rev-vdW-DF2//r²SCAN+rVV10 run on bare TiSi₂ (C54) (001), reaction Hf(NMe2)4 → Hf(NMe2)3* + NMe2* (Hf(NMe2)4 = tetrakis(dimethylamido)hafnium) at a full inhibitor layer of trimethoxy(propyl)silane (bound by Si(nPr)(OMe)3 → SiC5H13O2* + CH3O*; 1.3 per nm²), 1.57 nm² periodic slab model (remark: not checked against measurements; from a constrained structure, not a true saddle; the slab has a lower form) finished: apparent barrier (transition state vs. separated reactants) = 1.28 eV, activation barrier from the adsorbed state = 1.96 eV, transition-state destabilization by the inhibitor (positive if raised), inhibited minus uninhibited surface at their respective best sites = 3.90 eV
ωB97X-D3(BJ) run on gaseous MoSCl2⁺, doublet, cation of: dichlorosulfidomolybdenum finished: interatomic distance d(Mo-S) = 2.021 Å, centre-to-ligand Mo–Cl distance = 2.165 Å, Cl–Mo–Cl valence angle = 120 deg, Cl–Mo–S valence angle = 110 deg